With DFT (PBEsol), we obtain for the (11-20) surface plane of trigonal sodium strontium oxide (Na2SrO2) (space group P-3m1, No. 164) (11.2 Å film) an ionization potential (IP) of 3.60 eV.
Calculations on the (111) surface plane of cubic lithium hexahydridoplatinate(IV) (space group Fm-3m, No. 225) (3.8 Å film) with WC yield an ionization potential (IP) of 6.43 eV.
With DFT (r2SCAN), we obtain for the (001) surface of BaAg2GeS4 (space group I222) (8.0 Å film) an ionization potential (IP) of 5.44 eV.
Calculations on a (110) film of MgScGa (about 9 Å thick) with hybrid DFT (HSE06) yield an ionization potential (IP) of 4.16 eV.
With DFT (r2SCAN), we obtain for the (11-20) surface plane of hexagonal potassium yttrium oxide (KYO2) (space group P63/mmc, No. 194) (3.4 Å film) an ionization potential (IP) of 4.01 eV.
With hybrid DFT (HSE06), we obtain for an atomically thin sheet of zirconium titanium tin selenide (ZrTi2Sn2Se10) an ionization potential (IP) of 6.06 eV.
Calculations on an atomically thin sheet of rhombohedral yttrium bromide (space group R-3, No. 148) (4 layers) with MS-B86bl yield an ionization potential (IP) of 7.49 eV.
With hybrid DFT (HSE06), we obtain for the (010) surface of Ca2SnSe4 (space group Pbam) (11.7 Å film) an ionization potential (IP) of 5.64 eV.
With TASK, we obtain for an atomically thin sheet of rhombohedral Bi2PoSe2 (space group R3m, No. 160) (1 layer) (remark: doubtful) an ionization potential (IP) of 6.19 eV.
Calculations on the (010) surface plane of monoclinic Sr2GeNAs (space group P21/m, No. 11) (5.9 Å film) with DFT (r2SCAN) yield an ionization potential (IP) of 3.04 eV.
Calculations on a (110) film of TaOsSb (about 13 Å thick (on the ordered crystal's own axes)) with hybrid DFT (HSE06) yield an ionization potential (IP) of 4.39 eV.
With HISS, we obtain for the (100) surface plane of tetragonal Sr2MnTeO6 (space group I4/m, No. 87) (5.6 Å film) (remark: not the ground state) an ionization potential (IP) of 6.59 eV.
Calculations on the (110) surface of BaCaZnAs2 (space group Cmc21) (4.2 Å film) with HSEsol yield an ionization potential (IP) of 3.63 eV.
Calculations on the (001) surface plane of orthorhombic RbInPo (space group Cmcm, No. 63) (11.0 Å film) with HSEsol (remark: doubtful: this k-mesh is coarse for a metal) yield an ionization potential (IP) of 3.61 eV.
With MS0, we obtain for an atomically thin sheet of trigonal platinum palladium selenide (Pt2PdSe6) (space group P-31m, No. 162) (1 layer) an ionization potential (IP) of 5.70 eV.
With SCAN+rVV10, we obtain for the (010) surface plane of monoclinic Mg6S5Se (space group C2/m, No. 12) (16.6 Å film) an ionization potential (IP) of 5.21 eV.
With DFT (r2SCAN), we obtain for the (001) surface plane of monoclinic strontium vanadium nitride (Sr2VN3) (space group C2/c, No. 15) (12.2 Å film) an ionization potential (IP) of 3.95 eV.
Calculations on the (100) surface of MgCd2Se3 (space group C2/m) (11.8 Å film) with DFT (r2SCAN) yield an ionization potential (IP) of 5.17 eV.
Calculations on the (110) surface plane of monoclinic potassium ruthenium bromide (K2RuBr6) (space group C2/m, No. 12) (11.7 Å film) with r2SCAN+D3(BJ) yield an ionization potential (IP) of 5.89 eV.
Calculations on the (100) surface plane of tetragonal tantalum vanadium oxide (TaVO5) (space group P4/n, No. 85) (3.4 Å film) with MS1 (remark: doubtful: the cell's symmetry or starting geometry may have kept it from a lower structure) yield an ionization potential (IP) of 6.66 eV.
With r2SCAN+rVV10, we obtain for an atomically thin sheet of cobalt aluminum chloride (CoAlCl6) an ionization potential (IP) of 7.52 eV.
With r2SCAN+rVV10, we obtain for the (110) surface of Sc2CrF8 (space group C2/m) (15.3 Å film) an ionization potential (IP) of 5.50 eV.
With hybrid DFT (HSE06), we obtain for a (010)-cut slab of strontium zinc oxide (Sr2Zn3O5) (about 8 Å thick (on the ordered crystal's own axes), with Mg for the outermost Zn) an ionization potential (IP) of 5.10 eV.
Calculations on the (110) surface plane of cubic SrAuBi intermetallic (space group F-43m, No. 216) (5.0 Å film) with BEEF-vdW yield an ionization potential (IP) of 3.08 eV.